{"compound": "low-cristobalite SiO2 (101) facet terminated by single silanols at 4.9/nm²", "system": "N atom (in C6H14NSi; bonded to 2 C and Si; accepting an H bond from O) of the adsorbed product of the step O-H* + SiMe3(NC4H8) → O-SiMe2(NC4H8)* + CH4, at a coverage of 0.61/nm²", "method": "r²SCAN+rVV10", "remark": "the product may have lower forms", "bond length N-C [Å]": 1.48, "bond length N-Si [Å]": 1.76, "hydrogen-bond length from H to its acceptor (accepted from O) [Å]": 1.58, "height above the adsorbate-free surface's top heavy atom [Å]": 1.6}
{"compound": "adsorbate-free Ru (0001) facet", "system": "N atom (in C8H20N2Si; bonded to 2 C and Si) of reacted SiH2(NEt2)2 (split into C8H20N2Si (on Ru) and 2 × H (on Ru)), at a coverage of 0.63/nm²", "method": "r²SCAN+rVV10", "remark": "other products may be lower", "bond length N-C [Å]": 1.46, "bond length N-Si [Å]": 1.73, "height above the adsorbate-free surface's top heavy atom [Å]": 3.4}